Calculated properties

When Ga_i in amorphous MoN (initially placed in the largest voids and relaxed, averaged over sites) is calculated with DFT (r2SCAN) (remark: not checked against measurements; a learned potential made the glass), the E_sol vs. bulk Ga is 0.45 eV.